Calculated properties

crystal & symmetry & system & functional & remark & result \\
\hline
monoclinic zirconia & - & lithium-on-zirconium substitution, charge -1, C1 symmetry & HSE06 at r2SCAN's lattice & - & mean distance from Li to 2 O neighbours (for the defect's Li) 1.985 Å; bond length O-O (at the defect) 1.452 Å \\
amorphous In-Ga-Zn oxide (In:Ga:Zn = 1:4:1) & - & Ga atom (bonded to 4 O; 3.14 Å from the defect) at an O vacancy holding one H (charge -1; as H on metal; the missing O was bonded to 1 In and 3 Ga; nearest metals Ga at 1.8 Å, Ga at 2.0 Å, In at 2.5 Å, Ga at 2.5 Å and Ga at 3.1 Å) & LAK on r2SCAN geometries & such values missed their lab check; a learned potential made the glass; metals trap two of the electrons, and in HSE06 such forms are almost never as stable as charge +1 & quadrupole coupling C_Q of ⁷¹Ga 22.6 MHz \\
HfO2 & Pca21 & Ta on Hf's site next to Y on Hf's site, charge +1, spin 1/2, about C1 symmetry, nucleus: Ta with 7 O at 1.92 to 2.25 Å, part of the defect, 4.84 Å from the atom with the most spin & DD-PBE0 on HSE06 geometries & transition-metal guests' couplings missed their lab check; the PAW potential made test molecules' isotropic parts too large; the electron may be partly the host's own; the isotropic part lacks core polarization & isotropic ¹⁸¹Ta hyperfine coupling a 0.33 MHz \\
cleavage of H from cyclo[CCH₂CHCHCHCHCH₂CH]*, yielding cyclo[CCCH₂CHCHCHCHCH₂]* and H*, on the (101) facet of Al/Cu-terminated θ-CuAl₂ & - & - & harmonic transition-state theory on RPBE//rev-vdW-DF2 & - & log10 of the backward rate constant in s⁻¹ (300 °C, per site at unit coverages) 8.3 \\
non-polar orthorhombic (Pbcn) HfO2 with Si on 3.12% of the cation sites and Ti on 3.12% of the cation sites & - & stress-free, one quasi-random Hf30SiTiO64 cell & r2SCAN+rVV10 & - & volume per cation site 35.67 Å³ \\
Zr at the Rh(111)/TiN(111) coincidence interface with Ti-terminated TiN & - & one solute atom per 1.00 nm², matched at 16:13 surface cells, rotated by 13.9°, TiN strained by -0.4% and -0.4% & RPBE & not checked against measurements; an idealized interface, with no sites tried inside the TiN & segregation energy from a substitutional site in bulk Rh (negative if bound) (most stable site) 0.00 eV \\
zirconium carbide & Fm-3m & vacancy-mediated migration of bismuth, on Zr's site, paired with a vacancy of Zr & r2SCAN & not checked against measurements & solute-vacancy binding energy (positive if they attract) 3.17 eV \\
Si2N2O & Cmc21 & C on N's site next to P on Si's site, in its lowest form at each charge & HSE06 & its two charges lie on unlike sites or axes; not checked against measurements & transition level above valence band (+1/0) 1.40 eV; pressure coefficient of the transition level's height above the valence band (+1/0) 7 meV/GPa; pressure coefficient of the transition level's depth below the conduction band (+1/0) 51 meV/GPa \\
unsupported (101) nanosheet comprising 6 cationic layers of t-Hf₀.₅Zr₀.₅O₂ (P42/nmc) & - & indexed on a 3.6 × 3.6 × 5.2 Å cell, Hf and Zr in alternate planes, bare, doped with 2 Ga for Hf and 1 O vacancy per 45 Å² cell, dopants in the middle layers & r2SCAN+rVV10 & not checked against measurements; the doped film is only metastable & solution energy (taking up β-Ga2O3 and giving off monoclinic HfO2) 0.909 eV per Ga; magnitude of the change on doping in the vacuum-level step 0.08 eV \\
HfZrO4 & Cmmm & K on Hf's site & r2SCAN & - & unpaired electrons (charge -2) 1; unpaired electrons (charge -3) 0.0 \\
gaseous MoF2Cl4 & - & name: tetrachlorodifluoromolybdenum & binary-encounter-Bethe (BEB) theory on G0W0 levels//ωB97X-D3(BJ) & not checked against measurements & total electron-impact ionization cross section at 12 eV 0.0878 Å²; total electron-impact ionization cross section at 15 eV 2.12 Å²; total electron-impact ionization cross section at 20 eV 6.69 Å²; total electron-impact ionization cross section at 30 eV 13.1 Å²; total electron-impact ionization cross section at 50 eV 18.6 Å²; total electron-impact ionization cross section at 70 eV 19.9 Å² \\
Co(CO)₂* dissociation into Co(CO)* and CO* on the Al/Co-terminated CoAl(110) surface & - & - & harmonic transition-state theory on r2SCAN+rVV10//rev-vdW-DF2 & the same calculation in rev-vdW-DF2 missed its lab check on barriers; a ligand is bound by another atom than usual; the energy of spin polarization is rev-vdW-DF2's; the slab's lower magnetic state isn't used & log10 of the forward rate constant in s⁻¹ (200 °C) 7.9; log10 of the forward rate constant in s⁻¹ (300 °C) 8.8; log10 of the forward rate constant in s⁻¹ (400 °C) 9.4 \\
amorphous Si3N4 with 4.3 NH2 and 4.3 NH per nm² & - & etch step (*N)2(*NH)SiF + HF(g) + H2O(g) → (*N)(*NH)SiF2 + *NH + H2O(g) (HF breaking the Si-N back bond (to *N), with H2O as the proton's relay), at the Si that starts bonded to F at 1.61, N at 1.70, N at 1.78 and N at 1.82 Å, whose 1.78 Å bond breaks, 1.16 nm² cell & r2SCAN+rVV10 & this method missed its lab check on barriers; a lower path may exist; its edge-sharing tetrahedra may be unusually reactive; one patch of a glass that a learned potential made; one site of one small amorphous model; the surface is metastable, as it has a lower form & activation barrier (from the adsorbed state) 1.72 eV \\
the gas-phase protolysis WCl5 + PH3 → W(PH2)Cl4 + HCl & - & - & ωB97X-D3(BJ) & - & W-P distance (new bond in the first product) 2.33 Å; W-P Mayer bond order (new bond in the first product) 1.36; Hirshfeld charge on the W in the first product 0.43 e; H-Cl distance (new bond in the second product) 1.28 Å; H-Cl Mayer bond order (new bond in the second product) 0.99 \\
zincite (zinc oxide) & - & missing zinc atom complexed with a hydrogen interstitial, net spin 1 μB at charge 0 and 0 μB at charge -1 & HSE06 & - & transition level above valence band (0/-1) 0.66 eV; transition level below conduction band (0/-1) 1.88 eV \\
4H-SiC & P63mc & S on C's site next to interstitial O, 4H polytype, charge +1, spin 1/2, on the quasi-cubic site of C, about C1 symmetry, nucleus: Si with 4 C at 1.80 to 1.89 Å, 1.8 Å from the atom with the most spin & HSE06 & this charge is never the stable one; the isotropic part lacks core polarization & isotropic ²⁹Si hyperfine coupling a 29.7 MHz; axial ²⁹Si hyperfine coupling b (A∥ = a + 2b) -1.86 MHz \\
an extra Ir atom in amorphous In2O3 & - & charge -1, Fermi level at mid-gap, mean over cells' lowest sites & r2SCAN+rVV10 on r2SCAN geometries & not checked against measurements; a learned potential made the glass & solution energy (against bulk Ir) 2.26 eV; solution energy (against a free Ir atom) -5.31 eV \\
tantalum disilicide & P6₂22 & one H atom captured by the Ta monovacancy, H next to 2 Si and 1 Ta & r2SCAN+rVV10 on rescaled r2SCAN geometries & not checked against measurements & binding energy of interstitial H to the vacancy (positive if they attract, without zero-point energy) 0.57 eV; binding energy of interstitial H to the vacancy (positive if they attract, with zero-point energy from r2SCAN) 0.59 eV \\
(100) facet of HfF₄ & - & ligand transfer F* + Ga(CH3)3 → CH3* + GaF(CH3)2, which hands CH3 to a top Hf atom (originally bonded to 6 F), 1.52 nm² cell & r2SCAN+rVV10 & not checked against measurements & adsorption energy before reaction (negative if bound) -1.08 eV; reaction energy (from the separated reactants to the separated products) 0.94 eV; reaction energy (from the separated reactants to the adsorbed products, before desorption) -1.12 eV; desorption energy of the gaseous product 2.06 eV \\
amorphous In-Ga-O with In:Ga = 2:1 & - & O atom (bonded to 2 In and 2 Ga; 3.86 Å from the defect) at an O vacancy (charge +2; the missing O was bonded to 1 In and 2 Ga; nearest metals Ga at 2.1 Å, Ga at 2.2 Å, In at 2.3 Å, Ga at 3.2 Å and In at 3.5 Å) & r2SCAN & not checked against measurements; a learned potential made the glass; without the cell's charged background, about 0.2 eV higher per unit of positive charge; with the core hole its sign may differ & initial-state O 1s binding-energy shift (relative to its element's mean in the defect-free film) 0.42 eV; initial-state O 1s binding-energy shift (relative to the same atom without the defect) 0.54 eV \\
W & Im-3m & C-O pair (interstitial C and interstitial O), 108-site supercell, 3.63 Å apart, sharing 1 host neighbour, C beside 6 W, O beside 4 W & r2SCAN & not checked against measurements; the interaction reaches far, so further shells and periodic images may matter & binding energy (positive if they attract) 0.287 eV \\
SiO₂(101) (α-cristobalite, 4.9 OCH₃ nm⁻²) & - & O atom (in HO2; bonded to H and O; donating an H bond to O) of reacted O2 (turned into HO2 (with H from the slab, on C)), coverage 0.61 per nm² & r2SCAN ΔSCF on r2SCAN+rVV10 geometries & its lab check passed, but had no case like this; other products may be lower; less sure, as electrons probably drifted into a level that the hole pulls down & core-level O 1s binding energy (from the vacuum level of the adsorbate-free surface, calibrated to one measured line) 538.20 eV; core-level O 1s binding-energy shift (relative to the substrate's own line) 1.35 eV; final-state (screening) part of the O 1s shift (relative to the substrate's own line) 0.09 eV \\
interstitial H near the Ge(001)/HfO₂ interface & - & 5.3 Å into the Ge from interface 2, the lower (001) face of Ge against HfO2, bonded to 2 Ge at charge +1, bonded to 1 Ge at charge -1 & r2SCAN & one site in one model; shallow levels aren't counted; its depth differs with its charge & stable charge with the Fermi level at the VBM of Ge 1 e; stable charge with the Fermi level at the CBM of Ge -1 e \\
Mo₃Al intermetallic & Pm-3n & silicon-on-molybdenum substitution, rich limits set by the pure elements or spontaneous vacancies, ignoring other compounds & RPBE on r2SCAN geometries & not checked against measurements & solution energy (Mo-rich, Si from bulk Si) 0.99 eV; solution energy (Al-rich, Si from bulk Si) 0.69 eV \\
Mo & Im-3m & randomly placed Zr atoms on Mo sites, 3.0 per 100 lattice sites, atoms at rest, averaged over directions & r2SCAN + Kubo-Greenwood on PBEsol geometries & - & residual resistivity 4.1 μΩ cm; residual resistivity per defect concentration 1.4 μΩ cm per % of sites \\
corundum (alumina) & - & carbon-on-aluminum substitution complexed with a calcium-on-aluminum substitution, charge +1, spin 1/2, about C1 symmetry & r2SCAN on HSE06 geometries & a lower, rearranged state exists & net spin on all the Al atoms 0.00 electrons; net spin on all the C atoms 0.00 electrons; net spin on all the Ca atoms 0.01 electrons; net spin on all the O atoms 0.99 electrons \\
NO adsorbed on the Al/Ru-terminated RuAl(110) surface & - & - & optB88-vdW//rev-vdW-DF2 & the same calculation in rev-vdW-DF2 missed its lab check on binding energies & harmonic free energy of adsorption at 10 Pa (200 °C) -1.59 eV; harmonic free energy of adsorption at 10 Pa (300 °C) -1.35 eV; harmonic free energy of adsorption at 10 Pa (400 °C) -1.12 eV \\
monoclinic gallium oxide & - & beryllium-on-gallium substitution complexed with a zirconium-on-gallium substitution, charge 0, on the Ga site with 4 O at 1.84 to 1.87 Å and the Ga site with 6 O at 1.94 to 2.08 Å, atom: Zr with 6 O at 1.97 to 2.30 Å, part of the defect & r2SCAN & - & Bader charge of Zr (ground state) 2.65 e \\
gaseous Rh(NH2)Cl2 & - & - & ωB97M-V//ωB97X-D3(BJ) & - & energy of the singlet relative to the triplet 20.6 kJ/mol \\
amorphous Ga-Zn oxide (Ga:Zn = 2:1) & - & Ga atom (bonded to 5 O; to 4 O without the defect; 3.66 Å from the defect) at interstitial H (charge -1; as H on metal; nearest metals Ga at 1.6 Å, Zn at 2.5 Å, Zn at 3.0 Å, Zn at 3.1 Å and Zn at 3.2 Å) & HSE06 on r2SCAN geometries & such values missed their lab check; a learned potential made the glass; usually not the lowest form at this charge & quadrupole coupling C_Q of ⁷¹Ga 7.5 MHz \\
Mg replacing Ga, plus added H, near the interface of an amorphous SiO₂ layer on amorphous InGaZnO₄ & - & 2.7 Å into the amorphous InGaZnO4 from interface 1 & r2SCAN & one site in one model; not checked against measurements & binding energy (positive if bound) relative to a free H atom (charge +1 before and after) 4.27 eV; binding energy (positive if bound) relative to a free H atom (charge 0 before and after) 4.87 eV; binding energy (positive if bound) relative to a free H atom (Fermi level at the VBM of amorphous InGaZnO4) 4.54 eV; binding energy (positive if bound) relative to a free H atom (Fermi level at mid-gap of amorphous InGaZnO4) 4.38 eV; binding energy (positive if bound) relative to a free H atom (Fermi level at the CBM of amorphous InGaZnO4) 3.62 eV \\
interstitial H in amorphous In2O3 (in cells of 150 atoms) & - & 150-atom sample no. 5 & DD-PBE0 & a learned potential made the glass; not checked against measurements & transition level below conduction band (+1/-1, between each charge's most stable site, counting only the hydride at -1) -1.31 eV; transition level below conduction band (+1/-1, between each charge's most stable site) -1.12 eV \\